Computed values

* MgPbF₄ (Cmc2₁): r²SCAN shifted to the HSE06 gap + SOC refractive index at long wavelengths 1.68, electronic permittivity 2.81, refractive index at 589 nm 1.70, birefringence at long wavelengths 0.032, birefringence at 589 nm 0.034, Abbe number 40
* Sr4RhCu3 (Pmm2): r²SCAN bulk modulus 32 GPa
* Pt₄NbY₂Ge₃ (P4̄m2): r²SCAN permittivity at 633 nm (ε1) 8.2, permittivity at 633 nm (ε2) 15
* Sn₄PtCa (P2₁/m): r²SCAN colour CIELAB (L*) 85, colour CIELAB (a*) 0.00, colour CIELAB (b*) 3, colour CIELAB (C*) 3
* Pb₂TiO₉As₂ (P2₁/c): r²SCAN + SOC valence spin splitting 0.00 meV, valence spin splitting coefficient α 0.00 eV Å, conduction spin splitting 0.00 meV, conduction spin splitting coefficient α 0.00 eV Å
* Al₄Au₃MgSr₂ (P4̄m2): r²SCAN shear modulus 31.1 GPa, Young's modulus 81.6 GPa, Poisson ratio 0.31, density 6.85 g/cm³, hydrostatic bulk modulus 72.0 GPa, universal anisotropy index 0.33
* Fe₂MgLa₂ (Cmmm): r²SCAN unscreened plasma energy of free electrons 3.31 eV, least unscreened plasma energy over polarisations 2.67 eV, lowest plasmon 11.20 eV, plasmonic quality −ε1/ε2 at 633 nm 0.21, sunlight absorbed by an opaque piece 41 %, daylight through a 10 nm film 26 %
* Mg₂Rb₂SeS₂ (C2/m): r²SCAN+rVV10 quadrupole coupling size (Mg) 3.46 MHz, highest NQR line (Mg) 0.975 MHz, field gradient Vzz (Se) 12.7 ×10²¹ V/m², field gradient's asymmetry (Se) 0.81, field gradient Vzz (S) -1.94 ×10²¹ V/m², field gradient's asymmetry (S) 0.81
* Sn₃Pd₁₂As (P4/mmm): r²SCAN unscreened plasma energy of free electrons 2.29 eV, least unscreened plasma energy over polarisations 1.67 eV, plasmonic quality −ε1/ε2 at 633 nm 0.23, sunlight absorbed by an opaque piece 35 %, daylight through a 10 nm film 14 %, width of hyperbolic range 0.00 eV
* C₁₅H₁₇N₃O₄ (P1̄): r²SCAN + SOC r2SCAN gap with the coupling 2.71 eV
* TiPd5Au6 (Cmmm): r²SCAN mean Bader charge (Ti) 1.65 e, mean Bader charge (Pd) -0.04 e, mean Bader charge (Au) -0.24 e
* InPd₈Sr₃ (R3m): r²SCAN interband ε2 (0.5 eV) 28, interband ε2 (0.75 eV) 46, interband ε2 (1 eV) 44, interband ε2 (1.25 eV) 39, interband ε2 (1.5 eV) 35, interband ε2 (2 eV) 17
* ScNiPtGa (P-3m1): r²SCAN absorption of a small sphere in water (400 to 700 nm) 17 μm²/μm³, absorption of a small sphere in water (700 to 1350 nm) 5.8 μm²/μm³
* Ti₁₁MgO₂₀ (Pm): r²SCAN+U hole mass (along b) 4.1 m_e
* AgRhBaSb₂ (P4/nmm): r²SCAN+rVV10 interband ε2 (3 eV) 8.6, interband ε2 (5 eV) 8.4
* Ru₃W (I4/mmm): r²SCAN (remark: metallic, and in good metals electrons carry most of the heat) bulk over shear modulus 1.91, longitudinal sound speed 6.28 km/s, transverse sound speed 3.49 km/s, mean sound speed 3.88 km/s, Debye temperature 479 K, minimum lattice thermal conductivity 1.3 W/(m K)